Computed values

According to r2SCAN-D4//ωB97X-D3(BJ), the electron-impact fragmentation of PO$_{2}$I gas into the anion PO$_{2}$⁻ and the atomic cation I⁺ (remark: not checked against measurements) has an E$_{th}$ (thermochemical, 0 K) of 9.46 eV.
According to PBE0-D3(BJ)//ωB97X-D3(BJ), the gas-phase ion-pair formation e⁻ + GeHMe → GeH⁺ + CH3⁻ + e⁻ (remark: not checked against measurements) has an E$_{th}$ (thermochemical, 0 K) of 10.56 eV.
According to B2GP-PLYP-D3(BJ)//ωB97X-D3(BJ), the gas-phase dissociative electron attachment e⁻ + Ga(allyl)Me → Ga(allyl)⁻ (rearranged) + CH3 (remark: not checked against measurements) has an E$_{th}$ (thermochemical, 0 K) of 1.16 eV.
At the PBE0-D3(BJ)//ωB97X-D3(BJ) level, the gas-phase dissociative electron attachment e⁻ + InH2(NMe3) → InH(NMe3) + H⁻ (remark: not checked against measurements) shows an E$_{th}$ (thermochemical, 0 K) of 1.05 eV.
According to r2SCAN-D4//ωB97X-D3(BJ), dissociative electron attachment to gas-phase SnH$_{2}$(AsH$_{3}$) producing SnH$_{2}$⁻ and AsH$_{3}$ (remark: not checked against measurements) has an E$_{th}$ (thermochemical, 0 K) of -0.76 eV.
At the PBE0-D3(BJ)//ωB97X-D3(BJ) level, the gas-phase ion-pair formation e⁻ + SiMe2Cl → SiMeCl⁺ + CH3⁻ + e⁻ (remark: not checked against measurements) shows an E$_{th}$ (thermochemical, 0 K) of 11.01 eV.
According to ωB97M-V//ωB97X-D3(BJ), the gas-phase dissociative electron attachment e⁻ + SiBr(OMe)3 → SiBr(OMe)2 + OCH3⁻ (remark: not checked against measurements) has an E$_{th}$ (thermochemical, 0 K) of 3.74 eV.
At the r2SCAN-D4//ωB97X-D3(BJ) level, the gas-phase ion-pair formation e⁻ + Si(iBu)F3 → Si(iBu)F2⁺ + F⁻ + e⁻ (remark: not checked against measurements) shows an E$_{th}$ (thermochemical, 0 K) of 10.70 eV.